Computed values

Formula  Space group  Theory  Result
Sc<sub>2</sub>CoNi<sub>3</sub>  R-3m  r²SCAN  free-carrier plasma energy without interband screening 3.41 eV; lowest principal unscreened plasma frequency 3.34 eV; lowest-energy plasmon 9.90 eV; Q<sub>LSP</sub> (−ε′/ε″) at 633 nm 0.38; solar absorptance at zero transmittance 36 %; visible light transmission (VLT) through a 10 nm film 21 %
Ca<sub>2</sub>Cu<sub>4</sub>ZnGe<sub>3</sub>  P-4m2  r²SCAN  free-carrier plasma energy without interband screening 5.43 eV; lowest principal unscreened plasma frequency 5.04 eV; lowest-energy plasmon 14.14 eV; Q<sub>LSP</sub> (−ε′/ε″) at 633 nm 0.81; solar absorptance at zero transmittance 34 %; visible light transmission (VLT) through a 10 nm film 38 %
NiGaS<sub>2</sub>  R3m  r²SCAN  free-carrier plasma energy without interband screening 3.19 eV; lowest principal unscreened plasma frequency 1.91 eV; lowest-energy plasmon 1.51 eV; energy width of the transparent range above the plasmon 0.00 eV; solar absorptance at zero transmittance 62 %; visible light transmission (VLT) through a 10 nm film 57 %
ErGa  Cmcm  r²SCAN  free-carrier plasma energy without interband screening 3.40 eV; lowest principal unscreened plasma frequency 2.78 eV; lowest-energy plasmon 13.83 eV; solar absorptance at zero transmittance 50 %; visible light transmission (VLT) through a 10 nm film 33 %; spectral width of the hyperbolic regime 0.00 eV